We ran r2SCAN+SOC on $\mathrm{Pt_{Ag}}$ in Ba$_3$MgAg$_2$ (P4/mmm, tetragonal) (on 1 of 8 sublattice sites) and found that its N(E) within ~0.4 eV of E$_F$ is 0.841 states/eV per atom.
When Au$_3$Ag$_2$BiIn$_2$ (Fmmm, orthorhombic) is calculated with r²SCAN, the N(E) within ~0.4 eV of E$_F$ is 0.297 states/eV per atom.